* BaCrTe2 [Cmcm]: r2SCAN+rVV10 density-of-states mass of the electrons 0.64 mₑ, electron mass in the lightest direction 0.40 mₑ, electron mass in the heaviest direction 1.58 mₑ, electrons' distance to the next band at their edge 0.54 eV, density-of-states mass of the holes 1.05 mₑ, hole mass in the lightest direction 0.37 mₑ
* Rb4K6Tl5Cl15 [P4/mmm]: r2SCAN+rVV10 lowest optical vibration at Γ 8 cm⁻¹, highest vibration at Γ, with the longitudinal shift 201 cm⁻¹